With r²SCAN, we obtain for FeNi2ZnC (P4/mmm) a 450 nm reflectance of 45 %, a 550 nm reflectance of 47 %, a 633 nm reflectance of 52 % and a 650 nm reflectance of 53 %.
Calculations on Ba2Cu6La2O13Sr2 (Fmm2, no. 42) with r²SCAN yield an elastic modulus c44 of 38.3 GPa, an elastic modulus c55 of 26.4 GPa and an elastic modulus c66 of 71.5 GPa.
Calculations on Fe3Nb2Pt4 (C2/m, no. 12) with r2SCAN+SOC yield a magnetocrystalline anisotropy K of 1.21 MJ/m³, a magnetocrystalline energy of 0.33 meV per magnetic atom, an anisotropy field of 4.2 T, a κ (magnetic hardness) of 1.72, a theoretical limit of the magnetic energy product (BH)_max of 103 kJ/m³ and a spin magnetization of 0.72 T.
With r²SCAN, we obtain for AlSe4Y5 (I4/m, no. 87) a plasma frequency of 3.68 eV, an rms band velocity at the Fermi level of 6.46 ×10⁵ m/s, a ρ_0λ product of 23.7 ×10⁻¹⁶ Ω m², a ħω_p,min of 3.43 eV, a plasma frequency along the direction where it is highest of 4.14 eV and a figure of merit ρλ along the optimal transport axis of 19.2 ×10⁻¹⁶ Ω m².
With r²SCAN, we obtain for ClCsF2 (Pnnm, no. 58) a Cs-site V_zz of 6.37 ×10²¹ V/m², a Cs-site field-gradient asymmetry parameter of 0.38, a magnitude of e²qQ/h at the Cs site of 0.528 MHz, a highest Cs NQR frequency of 0.112 MHz, a Cl-site V_zz of 70.9 ×10²¹ V/m² and a Cl-site field-gradient asymmetry parameter of 0.00.
With r2SCAN+U, we obtain for K3Ba2PuO6 (C2/m) a Pu-projected spin moment magnitude from a calculation with spin-orbit coupling of 2.64 Bohr magnetons and a net spin magnetic moment including spin–orbit interaction of 2.84 μB per formula unit.
Calculations on SrEuTiO4 (I4mm) with r2SCAN+U yield an average spin moment per Eu atom including induced moments of 6.99 Bohr magnetons.
Calculations on C13H12Br2N2OZn (P-1, no. 2) with r2SCAN+rVV10 shifted to the HSE06 gap yield a direct absorption onset at α = 1 μm⁻¹ of 3.28 eV, a theoretical optical absorption onset relative to E_g of 0.02 eV, a direct absorption onset at α = 10 μm⁻¹ of 3.38 eV, an α at 589 nm (direct transitions only) of 0.00 per μm and an ideal solar cell efficiency η (thickness L = 0.5 μm, direct absorption) of 2.4 %.
Calculations on Ga2InSr (Pnma, no. 62) with r²SCAN yield an average volume per atom of 24.9 A^3/atom.
Calculations on SrPtAl2 (Cmcm) with r²SCAN yield a spectral width of the indefinite-permittivity range of 0.00 eV and an average interband dielectric loss factor ε″ over the 800–2500 nm band of 28.
Calculations on AgBa3O9Te2 (P-3m1, no. 164) with r²SCAN yield a L* of 45, an a* value of 4, a CIELAB b* (+ yellow, − blue) of -5 and a CIE 1976 a,b chroma of 7.
With r²SCAN, we obtain for Sr2InAl3 (Cm) an ε_2^inter(3 eV) of 18 and an ε_2^inter(5 eV) of 3.6.
With r²SCAN, we obtain for BaPd2P4 (I4/mmm) a Ba-site V_zz of -6.93 ×10²¹ V/m², a Ba-site field-gradient asymmetry parameter of 0.00, a magnitude of e²qQ/h at the Ba site of 39.6 MHz, a highest Ba NQR frequency of 19.8 MHz, a P-site V_zz of 6.36 ×10²¹ V/m² and a P-site field-gradient asymmetry parameter of 0.60.
Calculations on Ba3CuAu3 (Imm2) with r²SCAN yield an electronic density of states at the Fermi level N(E_F) of 0.65 per eV per atom.
Calculations on Ce2S5Th (Pnma, no. 62) with r²SCAN yield a Th-site V_zz of 14.3 ×10²¹ V/m², a Th-site field-gradient asymmetry parameter of 0.46, a magnitude of e²qQ/h at the Th site of 1072 MHz and a highest Th NQR frequency of 310 MHz.
Calculations on CaCr4O16P4 (P1, no. 1) with HSE06 yield a theoretical smallest direct band-gap energy E_g,dir of 2.19 eV.